DFT results

Within PBEsol, a neutral vacancy on the Cd sublattice (V(Cd)) (site 3 of 3) in CdS2Zn (P3m1) (pure-element reservoirs, 36-atom supercell) is found to have a defect formation enthalpy ΔHf of 3.67 eV. A neutral Au vacancy (site 2 of 2) in Sr2Au3Bi (Fmmm) (36-atom cell, from the pure elements) was studied in PBEsol, where its defect formation enthalpy ΔHf equals 1.00 eV. Sr2CuGa (R3m) was studied in r²SCAN, where its heat of formation equals -0.28 eV atom⁻¹. HgMgS3Zn (Imm2) was studied in HSE06, where its theoretical energy band gap equals 2.28 eV. Within r²SCAN, a neutral Cr-on-Ir antisite defect (Cr(Ir)) (site 2 of 2) in CrIr6Ti (P-6m2) (periodic cell with 24 atoms) (remark: doubtful: the cells may be in different spin or electronic states, so their differences needn't come from the stated change) is found to have a DOS within ~0.4 eV of EF of 0.635 states/eV per atom and a net spin magnetic moment per cell of 4.455 μB. Ta2NbWC4 (R3m) was studied in r²SCAN, where its volume equals 10.9 Å^3/atom. Within HISS, CoPdAu2Ni3 (Imm2) is found to have a max. atomic spin moment ms of 2.420 μB. Ba4Cu8Se5Te3 (Pm) was studied in LDA (remark: doubtful: it includes the strain energy of another functional's geometry), where its heat of formation equals -0.83 eV atom⁻¹. A neutral B interstitial (B(i)) in Pd7V5 (C2/m) (periodic cell with 36 atoms) was studied in PBEsol, where its DOS within ~0.4 eV of EF equals 0.937 states/eV per atom and its spin polarization ratio near the Fermi energy equals -0.04 %. Within r²SCAN, Cd incorporated on the Ag sublattice (Cd(Ag)) in AgNO3 (P2_12_12) (1 out of 8) is found to have a theoretical max. energy gap near EF of 2.199 eV and a theoretical energy of the lowest unoccupied state relative to the highest occupied state of 0.000 eV. A (100) film of CsAgBr2 (about 10 Å thick, with Au for the outermost Ag) was studied in r²SCAN, where its IP equals 5.82 eV. A neutral vacancy on the Se sublattice (V(Se)) in Pb3S2Se2Sn (Cmmm) (periodic cell with 32 atoms) was studied in HLE16, where its theoretical max. energy gap near EF equals 0.402 eV and its theoretical energy of the lowest unoccupied state relative to the highest occupied state equals 0.402 eV.